With r2SCAN+rVV10, we obtain for KAgBr3 (Pnma) a ΔHf of -1.01 eV per atom.